Computed values

ωB97M-V//ωB97X-D3(BJ) gives the gas-phase ligand exchange Cu(P(CH3)3)(acac) + SiH3N(CH3)2 → Cu(N(CH3)2)(P(CH3)3) + SiH3OC(CH3)(CHC(CH3)(O)) (acac: acetylacetonate) (remark: not checked against measurements) a heat of reaction ΔH at 298 K of 119.8 kJ mol⁻¹, a Gibbs free energy change for the reaction at 100 °C and 1 bar of 117.9 kJ mol⁻¹, a Gibbs free energy change for the reaction at 200 °C and 1 bar of 117.6 kJ mol⁻¹, a Gibbs free energy change for the reaction at 300 °C and 1 bar of 117.4 kJ mol⁻¹ and a Gibbs free energy change for the reaction at 400 °C and 1 bar of 117.2 kJ mol⁻¹. PBE0-D3(BJ)//ωB97X-D3(BJ) predicts that the exchange reaction HfCl4(g) + In(CH3)3(g) → Hf(CH3)Cl3(g) + In(CH3)2Cl(g) (remark: not checked against measurements) has a heat of reaction ΔH at 298 K of 20.4 kJ mol⁻¹. PBE0-D3(BJ) gives the gas-phase reaction Zn(C2H5)2 → ZnH(C2H5) + C2H4 (remark: the same calculation in ωB97M-V missed its lab check) a ΔH_rxn at 298 K of 115.1 kJ mol⁻¹ and a reaction entropy at 298 K and 1 bar of 140 J/(mol K). PBE0-D3(BJ)//ωB97X-D3(BJ) gives the exchange reaction SiF4(g) + SiH(CH3)3(g) → SiHF3(g) + SiF(CH3)3(g) (remark: not checked against measurements) a heat of reaction ΔH at 298 K of -10.2 kJ mol⁻¹. r2SCAN-D4//ωB97X-D3(BJ) predicts that the formation of Al(C2H4)(C2H5)2 and HCl from Al(C2H5)3 and a free Cl atom via gas-phase abstraction has a heat of reaction ΔH at 298 K of -88.2 kJ mol⁻¹. PBE0-D3(BJ)//ωB97X-D3(BJ) gives the gas-phase oxidative addition Ir(CH2CHCH2)(CO)2 + SiH2Cl2 → Ir(CH2CHCH2)(SiH2Cl)Cl(CO)2 (remark: the same calculation in ωB97M-V missed its lab check on transition metals' reaction enthalpies; the path may end in a higher isomer of the product) a heat of reaction ΔH at 298 K of -38.7 kJ mol⁻¹. PBE0-D3(BJ)//ωB97X-D3(BJ) gives the formation of Al(C2H4)(C2H5)2 and HBr from Al(C2H5)3 and a free Br atom via gas-phase abstraction a heat of reaction ΔH at 298 K of -13.6 kJ mol⁻¹. ωB97M-V//ωB97X-D3(BJ) predicts that the gas-phase oxygen transfer Ir(acac)(cod) + N2O → IrO(acac)(cod) + N2 (acac: acetylacetonate, cod: 1,5-cyclooctadiene) (remark: this method missed its lab check on transition metals' reaction enthalpies; strong spin-orbit coupling is left out) has a heat of reaction ΔH at 298 K of -37.3 kJ mol⁻¹, a Gibbs free energy change for the reaction at 100 °C and 1 bar of -48.8 kJ mol⁻¹, a Gibbs free energy change for the reaction at 200 °C and 1 bar of -51.5 kJ mol⁻¹, a Gibbs free energy change for the reaction at 300 °C and 1 bar of -54.4 kJ mol⁻¹ and a Gibbs free energy change for the reaction at 400 °C and 1 bar of -57.2 kJ mol⁻¹. r2SCAN-D4//ωB97X-D3(BJ) predicts that the gas-phase abstraction B(CH3)3 + Cl → B(CH2)(CH3)2 + HCl has a heat of reaction ΔH at 298 K of -42.0 kJ mol⁻¹. ωB97M-V//ωB97X-D3(BJ) gives the gas-phase protolysis MnCp2 + HCl → MnCpCl + CpH (remark: this method missed its lab check on transition metals' reaction enthalpies; a ground state's spin is unsure) a heat of reaction ΔH at 298 K of -48.9 kJ mol⁻¹, a Gibbs free energy change for the reaction at 100 °C and 1 bar of -55.8 kJ mol⁻¹, a Gibbs free energy change for the reaction at 200 °C and 1 bar of -58.0 kJ mol⁻¹, a Gibbs free energy change for the reaction at 300 °C and 1 bar of -60.1 kJ mol⁻¹ and a Gibbs free energy change for the reaction at 400 °C and 1 bar of -62.1 kJ mol⁻¹. r2SCAN-D4//ωB97X-D3(BJ) gives the gas-phase reaction (EtCp)Rh(CO)₂ + HCl → RhCl(CO)2 + EtCpH (EtCpH: 1-ethylcyclopentadiene) (remark: the same calculation in ωB97M-V missed its lab check on transition metals' reaction enthalpies) a heat of reaction ΔH at 298 K of 99.6 kJ mol⁻¹. CCSD(T)//ωB97X-D3(BJ) predicts that the reaction of Al(CH3)(OH)Cl with H2O to form Al(OH)2Cl and CH4 in the gas phase has a heat of reaction ΔH at 298 K of -127.5 kJ mol⁻¹. PBE0-D3(BJ)//ωB97X-D3(BJ) predicts that the gas-phase protolysis Ni(tmeda)Cl2 + CH3CH(CH3)OH → Ni(CH3CH(CH3)O)(tmeda)Cl + HCl (tmeda: tetramethylethylenediamine) (remark: the same calculation in ωB97M-V missed its lab check on transition metals' reaction enthalpies) has a heat of reaction ΔH at 298 K of 99.9 kJ mol⁻¹. PW6B95-D3(BJ)//ωB97X-D3(BJ) predicts that the exchange reaction ZrCl4(g) + Ga(CH3)3(g) → Zr(CH3)Cl3(g) + Ga(CH3)2Cl(g) (remark: not checked against measurements) has a heat of reaction ΔH at 298 K of 34.7 kJ mol⁻¹. PBE0-D3(BJ)//ωB97X-D3(BJ) gives the gas-phase addition WO2Cl2 + SiCl(CH3)3 → WO(Si(CH3)3(O))Cl3 (remark: not checked against measurements) a heat of reaction ΔH at 298 K of -71.6 kJ mol⁻¹. PW6B95-D3(BJ)//ωB97X-D3(BJ) gives the gas-phase protolysis Ga(C2H5)(NH2)2 + NH3 → Ga(NH2)3 + C2H6 a heat of reaction ΔH at 298 K of -45.8 kJ mol⁻¹. r2SCAN-D4//ωB97X-D3(BJ) gives the gas-phase addition OsO4 + N2H4 → OsO3(NH2NH)(OH) (remark: not checked against measurements; a species has a lower, rearranged form) a heat of reaction ΔH at 298 K of 28.2 kJ mol⁻¹. ωB97M-V//ωB97X-D3(BJ) gives the exchange reaction PtH3F3(g) + AlH3(g) → PtH4F2(g) + AlH2F(g) (remark: not checked against measurements; a species has a lower, rearranged form; strong spin-orbit coupling is left out; a species is a high-lying triplet, not what would really form) a heat of reaction ΔH at 298 K of -289.2 kJ mol⁻¹, a Gibbs free energy change for the reaction at 100 °C and 1 bar of -295.8 kJ mol⁻¹, a Gibbs free energy change for the reaction at 200 °C and 1 bar of -297.6 kJ mol⁻¹, a Gibbs free energy change for the reaction at 300 °C and 1 bar of -299.4 kJ mol⁻¹ and a Gibbs free energy change for the reaction at 400 °C and 1 bar of -301.2 kJ mol⁻¹. PBE0-D3(BJ)//ωB97X-D3(BJ) gives the gas-phase abstraction Pt(CH3)2(CO)2 + CH3 → Pt(CH2)(CH3)(CO)2 + CH4 (remark: the same calculation in ωB97M-V missed its lab check on transition metals' reaction enthalpies) a heat of reaction ΔH at 298 K of -32.0 kJ mol⁻¹. r2SCAN-D4//ωB97X-D3(BJ) gives the exchange reaction ZnCl2(g) + SiH(CH3)3(g) → ZnHCl(g) + SiCl(CH3)3(g) (remark: not checked against measurements) a heat of reaction ΔH at 298 K of -7.1 kJ mol⁻¹. PW6B95-D3(BJ)//ωB97X-D3(BJ) gives the gas-phase protolysis RuCl4 + HN(CH3)2 → Ru(N(CH3)2)Cl3 + HCl (remark: the same calculation in ωB97M-V missed its lab check on transition metals' reaction enthalpies; a ground state's spin is unsure) a heat of reaction ΔH at 298 K of -37.4 kJ mol⁻¹. r2SCAN-D4//ωB97X-D3(BJ) predicts that the gas-phase silylation MoH2Cp2 + Si2Cl6 → MoH(SiCl3)Cp2 + SiHCl3 (remark: not checked against measurements) has a heat of reaction ΔH at 298 K of -73.2 kJ mol⁻¹. PW6B95-D3(BJ)//ωB97X-D3(BJ) predicts that the gas-phase protolysis SiH(N(CH3)2)3 + HCl → SiCl(N(CH3)2)3 + H2 has a heat of reaction ΔH at 298 K of -109.3 kJ mol⁻¹. r2SCAN-D4//ωB97X-D3(BJ) predicts that the gas-phase ligand exchange Mo((CH3)3CN)2Cl2 + BH3 → MoH((CH3)3CN)2Cl + BH2Cl (remark: not checked against measurements) has a heat of reaction ΔH at 298 K of 30.5 kJ mol⁻¹.